DFT results

| formula | system | functional | remark | result |
|---|---|---|---|---|
| cubic diamond (C) | Si–vacancy pair, charge 0, spin 1, about D3d symmetry, nucleus: C with 4 C at 1.54 to 1.56 Å, 1.54 Å from the atom with the most spin, mean of 6 alike | HSE06 | - | isotropic HFCC for ¹³C -4.01 MHz; axial component b of the carbon-13 hyperfine tensor (A∥ = a + 2b) 0.47 MHz; spin-up minus spin-down electron count in the atom's Voronoi cell -0.001 electrons; local s-channel spin population (PAW-sphere projection) -0.001 electrons; site-projected net spin of p character (PAW sphere) -0.002 electrons |
| 3C-SiC | W substituting for Si, 3C polytype, charge +1, spin 1/2, about D2d symmetry, nucleus: C with 4 Si at 1.88 to 1.89 Å, 3.63 Å from the atom with the most spin, mean of 4 alike | r2SCAN on HSE06 geometries | in a test radical the isotropic part was over 25% off the all-electron value | isotropic HFCC for ¹³C -1.12 MHz; axial component b of the carbon-13 hyperfine tensor (A∥ = a + 2b) 0.21 MHz |